First-principles data

compound & space group & case & method & result \\
\hline
lanthanum disilicide & P6/mmm, #191 & - & r2SCAN meta-GGA & adhesion work on the Al(111) surface (r2SCAN meta-GGA) 1.01 J/m2; r²SCAN-calculated excess energy per unit area of the interface with Al(111) 0.65 J/m2; adhesion-to-cohesion ratio for contact with aluminum (111) at the r²SCAN level 0.53 \\
hR6-calcium disilicide & - & - & r2SCAN meta-GGA & adhesion work on the Al(111) surface (r2SCAN meta-GGA) 0.98 J/m2; r²SCAN-calculated excess energy per unit area of the interface with Al(111) 0.79 J/m2; adhesion-to-cohesion ratio for contact with aluminum (111) at the r²SCAN level 0.52 \\
C49 hafnium disilicide & Cmcm, #63 & - & r2SCAN meta-GGA & adhesion work on the Al(111) surface (r2SCAN meta-GGA) 1.55 J/m2; r²SCAN-calculated excess energy per unit area of the interface with Al(111) 0.82 J/m2; adhesion-to-cohesion ratio for contact with aluminum (111) at the r²SCAN level 0.82 \\
zirconium disilicide & Cmcm, #63 & partner: Al(111), face: (0 0 1) & r2SCAN meta-GGA & adhesion work on the Al(111) surface (r2SCAN meta-GGA) 1.70 J/m2; adhesion-to-cohesion ratio for contact with aluminum (111) at the r²SCAN level 0.90; r²SCAN-calculated excess energy per unit area of the interface with Al(111) 0.79 J/m2 \\
nickel disilicide & Fm$\bar{3}$m, #225 & - & r2SCAN meta-GGA & adhesion work on the Al(111) surface (r2SCAN meta-GGA) 1.60 J/m2; r²SCAN-calculated excess energy per unit area of the interface with Al(111) 0.47 J/m2; adhesion-to-cohesion ratio for contact with aluminum (111) at the r²SCAN level 0.85 \\